Relaxed structures from a DFT study of a free-standing (111) film of 2 cation layers cut from monoclinic (P21/c) Hf0.5Zr0.5O2; Hf and Zr in alternate planes, with 4 H2O taken up on each face per 49 Å² cell

They can include metastable forms, forms that only their symmetry keeps from distorting, and reference structures, such as a clean host or a free molecule. Many lattices were held, and may come from another functional. Learned potentials proposed many of the starting structures, and made any amorphous part.

A film (16 H, 4 Hf, 24 O and 4 Zr atoms), relaxed in r2SCAN+rVV10:
48
Lattice="7.2949 0 0 -3.1298 6.7151 0 0 0 22.1" pbc="T T F"
H 3.849 1.242 7
O 4.606 0.675 7.199
H 1.142 6.479 7.164
H 0.941 2.82 7.261
H 3.377 4.991 7.301
O 1.779 2.303 7.386
H 2.5 2.965 7.389
H -1.356 3.716 7.478
O 3.926 4.364 7.784
O -0.485 3.553 7.873
H -1.983 5.693 7.961
H -0.485 2.102 8.365
O -1.234 6.117 8.423
O 1.651 5.374 8.84
O -0.348 1.23 8.87
O 3.537 2.047 9.305
Zr 1.723 1.18 9.53
Zr 5.066 0.584 9.572
Hf -0.16 4.624 9.657
Hf 3.241 4.165 9.778
O 1.3 3.193 10.149
O 5.267 4.089 10.26
O 0.029 6.535 10.559
O 3.225 6.026 10.682
O 5.311 1.508 11.399
O 1.212 1.03 11.572
O 3.25 3.483 11.835
O -0.069 4.38 11.946
Zr 5.297 3.381 12.334
Hf 6.604 0.254 12.486
Zr 1.396 2.943 12.471
Hf -0.493 6.373 12.572
O -2.313 5.552 12.775
O 1.607 6.297 13.202
O -0.424 2.156 13.255
O 2.546 1.417 13.69
H 1.761 5.594 13.871
H 3.33 1.787 14.139
O 4.653 3.298 14.323
O 1.656 3.952 14.345
H 3.878 3.865 14.441
O -0.558 5.283 14.649
H -1.291 4.624 14.682
H 0.275 4.733 14.739
O 6.906 0.096 14.849
H -0.448 1.062 14.96
H -2.597 6.579 15.031
H 1.885 3.403 15.1
